First-principles data

When hexagonal Ti$_{5}$Nb [P6/mmm] is calculated with PBEsol, the Debye characteristic temperature from elastic data is 363.4 K.